Calculations on MgMnHfSe4 [Imma] with r2SCAN shifted to the HSE06 gap yield a refractive index at 589 nm (along a) of 2.93, a refractive index at 589 nm (along b) of 3.20 and a refractive index at 589 nm (along c) of 3.25.
Calculations on HfZrTiNi2Pd2As4 [Pm] with DFT (r2SCAN) yield a mean Bader charge (Hf) of 1.70 e, a mean Bader charge (Zr) of 1.64 e, a mean Bader charge (Ti) of 1.49 e, a mean Bader charge (Ni) of -0.20 e, a mean Bader charge (Pd) of -0.45 e and a mean Bader charge (As) of -0.88 e.
Calculations on ScTaC [Pmmn] with DFT (r2SCAN) yield a width of hyperbolic range of 0.08 eV and a mean interband ε2 from 800 to 2500 nm of 28.
With DFT (r2SCAN), we obtain for HfZrP2S2 [Imm2] (remark: metallic, and in good metals electrons carry most of the heat) a bulk over shear modulus of 1.54, a longitudinal sound speed of 6.13 km/s, a transverse sound speed of 3.61 km/s, a mean sound speed of 4.00 km/s, a Debye temperature of 456 K and a minimum lattice thermal conductivity of 1.1 W/(m K).
With DFT (r2SCAN), we obtain for LaSbO2Se [Cmcm] a mean Bader basin volume (La) of 19.2 Å³, a mean Bader basin volume (Sb) of 17.1 Å³, a mean Bader basin volume (O) of 12.8 Å³ and a mean Bader basin volume (Se) of 30.4 Å³.
With DFT (r2SCAN), we obtain for BaAlSi5O2N7 [P1] a bulk over shear modulus of 1.75, a longitudinal sound speed of 8.84 km/s, a transverse sound speed of 5.03 km/s, a mean sound speed of 5.60 km/s, a Debye temperature of 723 K and a minimum lattice thermal conductivity of 2.0 W/(m K).
With DFT (r2SCAN), we obtain for PtAg2Au2 [P-1] a mean Bader charge (Pt) of -0.26 e, a mean Bader charge (Ag) of 0.25 e and a mean Bader charge (Au) of -0.12 e.
With r2SCAN+U, we obtain for BaLa2NiO5 [Immm] an elastic constant (C11) of 232 GPa, an elastic constant (C12) of 60.6 GPa, an elastic constant (C13) of 95.1 GPa, an elastic constant (C22) of 215 GPa, an elastic constant (C23) of 65.2 GPa and an elastic constant (C33) of 211 GPa.
With r2SCAN+rVV10, we obtain for C32H26CuN8O10 [P-1] an electron density of states mass of 9.8 m_e, an effective density of conduction states at 300 K of 7.7e+20 per cm³, a distance to the next conduction band of its spin of 0.34 eV, a distance to the conduction bottom of the other spin of 0.35 eV, a hole density of states mass of 8.9 m_e and an effective density of valence states at 300 K of 6.7e+20 per cm³.
Calculations on LaZnSi2 [I4_1/amd] with DFT (r2SCAN) yield a mean Bader basin volume (La) of 21.9 Å³, a mean Bader basin volume (Zn) of 16.4 Å³ and a mean Bader basin volume (Si) of 20.7 Å³.
With DFT (r2SCAN), we obtain for Y2Ga3Ge2 [C2/m] a reflectance (450 nm) of 61 %, a reflectance (550 nm) of 62 %, a reflectance (633 nm) of 62 % and a reflectance (650 nm) of 62 %.
Calculations on CuNiAsS2 [Cmc2_1] with DFT (r2SCAN) yield a net magnetic moment of 0.00 μB per atom.
Calculations on o-MgB12C2 with DFT (r2SCAN) yield a bulk modulus of 234 GPa.
Calculations on MnAgGa2 [P4/mmm] with DFT (r2SCAN) yield a shear modulus of 35.1 GPa, a Young's modulus of 93.0 GPa, a Poisson ratio of 0.32, a density of 8.13 g/cm³, a hydrostatic bulk modulus of 87.6 GPa and a universal anisotropy index of 0.92.
Calculations on Ba3PuTi2O9 [P-3m1] with r2SCAN+U yield an energy above hull of 16 meV/atom and a density of 7.03 g/cm³.
Calculations on ZrNb2Al2 [P4/mbm] with DFT (r2SCAN) yield an absorption of a small sphere in water (400 to 700 nm) of 13 μm²/μm³ and an absorption of a small sphere in water (700 to 1350 nm) of 6.4 μm²/μm³.